Simulation summary

According to HSE06@PBE, a (110) film of NaCl (about 8 Å thick) has an E_vac − E_CBM of 1.8 eV. According to PBE+D3, a two-dimensional (2D) nanosheet of monoclinic BiSbSeTe2 (#10) (number of layers: 2) has an E_vac − E_CBM of 4.5 eV. At the r2SCAN meta-GGA level, the (110) facet of tetragonal ordered Sc0.5Al0.5N (#123) (4.3 Å slab) shows an E_vac − E_CBM of 2.1 eV. According to PBE+D3(BJ), a sheet of Mg2SiSe6S (R3) (2 layers) (remark: doubtful) has an E_vac − E_CBM of 4.9 eV. At the DFT (PBE) level, a slab model of the (11-20) surface of ordered Ba0.5Sr0.5O (parent-cubic {110} orientation, thickness of about 8 Å, with replacement of the outermost barium by lead) shows an E_vac − E_CBM of 1.4 eV. At the DFT (PBEsol) level, the (110) facet of tetragonal TiS2 (#122) (5.7 Å slab) (remark: doubtful: the cells may differ in a second way, such as a distortion that only some of them made, so their differences needn't come from the stated change) shows an E_vac − E_CBM of 5.5 eV. At the PBE0@PBE level, the (010) facet of monoclinic ordered Ge0.5Si0.5O2 (#7) (14.1 Å slab) shows an E_vac − E_CBM of 4.1 eV. At the PBE0@PBE level, a slab model of the (110) surface of InN (thickness ~11 Å, Ga replacing the outermost In atoms) shows an E_vac − E_CBM of 5.1 eV. According to DFT-LDA, the (11-20) facet of trigonal MgCdZnO3 (#156) (6.3 Å slab) has an E_vac − E_CBM of 4.7 eV. At the PBE+D3 level, the (100) surface of θ-Al2O3 (C2/m) (11.6 Å film) shows an E_vac − E_CBM of 2.5 eV. In the lab, Al2O3 (amorphous) shows an electron affinity of 3 eV. At the DFT (PBE) level, the (100) facet of tetragonal LaAgOS (#129) (8.2 Å slab) shows an E_vac − E_CBM of 2.7 eV. At the r²SCAN+D3(BJ) level, the (11-20) facet of trigonal In3P2As (#156) (6.4 Å slab) shows an E_vac − E_CBM of 4.5 eV. At the DFT (PBE) level, the (010) facet of orthorhombic SrCaSn (#62) (10.3 Å slab) shows an E_vac − E_CBM of 2.7 eV. At the r2SCAN meta-GGA level, the (10-10) facet of wurtzite BP (#186) (11.1 Å slab) shows an E_vac − E_CBM of 4.4 eV. According to HSE06@PBE, a sheet of MoSeTe (P-3m1) (2 layers) has an E_vac − E_CBM of 4.0 eV. According to PW91, a (110) film of BaTe (about 10 Å thick) has an E_vac − E_CBM of 2.5 eV. At the r2SCAN meta-GGA level, the (010) facet of orthorhombic BeZn2S2Te (#44) (3.9 Å slab) shows an E_vac − E_CBM of 2.5 eV. At the DFT-LDA level, a two-dimensional (2D) nanosheet of orthorhombic ordered Sb2Se1.5Te1.5 (#31) (number of layers: 2) shows an E_vac − E_CBM of 4.4 eV. According to HSE06@PBE, a slab model of the (0001) surface of SiO2 (~9 Å thick) has an E_vac − E_CBM of 4.1 eV. According to PBE0@PBE, the (110) facet of c-BN (6.4 Å slab) has an E_vac − E_CBM of 3.5 eV. In the lab, BN (cubic, F-43m) shows an electron affinity of -0.3 eV. At the r2SCAN meta-GGA level, the (0001) facet of β-Si3N4 (5.9 Å slab) shows an E_vac − E_CBM of 3.6 eV. Experimentally, Si3N4 (amorphous) has an electron affinity of 2.1 eV. At the DFT-LDA level, the (100) surface of Te5Se (C2) (11.7 Å film) shows an E_vac − E_CBM of 4.7 eV. At the HSE06@PBE level, the (100) facet of alpha-MgH2 (#136) (11.3 Å slab) shows an E_vac − E_CBM of 2.4 eV. According to SCAN, the (11-20) facet of trigonal Ga2AlPAs2 (#156) (8.0 Å slab) has an E_vac − E_CBM of 4.1 eV.